DFT results

PET-OMat-S (machine-learned potential) gives Pd3Co2In2 in C2/m, #12 a volume of 15.6 Å³/atom.